Calculated properties

AlBP2 in Pmc21, orthorhombic by r2SCAN meta-GGA => mass per unit volume 2.620 g/cm³, average nearest-neighbor distance ⟨d_NN⟩ 2.086 angstrom, lattice parameter along the a axis 3.474 angstrom, unit-cell parameter b 6.235 angstrom, c 5.837 angstrom, average of the 4 shortest interatomic distances from the Al site 2.334 angstrom
AuCsF6Rb in Cm, monoclinic, +3% biaxial strain in the (010) plane by r2SCAN meta-GGA => E(ε) − E(0) 3.912 meV/atom, direction-averaged in-plane stress σ_ip (positive for tension) 1.055 GPa
ordered Al0.25In0.25Ga0.5OF in Amm2, orthorhombic by r2SCAN meta-GGA => formation energy from the elements -2.5 eV atom⁻¹
CuGaO6W2 in R3, rhombohedral, +1.6% biaxial strain in the (0001) plane by DFT (PBEsol) => min. optical phonon freq. at Γ (imag. as negative) -193.5 cm^-1
ordered MgSe0.125S0.125Te0.75 in Pm, monoclinic, +1% uniaxial strain along [010] by r2SCAN meta-GGA (remark: without LO-TO splitting) => highest-frequency Γ mode without LO–TO splitting 312 cm^-1
F6LaRh in R-3, rhombohedral by r2SCAN meta-GGA (remark: doubtful: it relaxed to a cell whose proportions differ from the given one's by over 8%) => mean atomic volume 16 Å³ per atom
ilmenite-type MgO3Sn by HSE06+BSE => refractive index at 589 nm including excitonic effects 1.998
Cu8Ir in I4/mmm, tetragonal by PET-MAD-S 1.6 (machine-learned potential) => compression modulus 156 GPa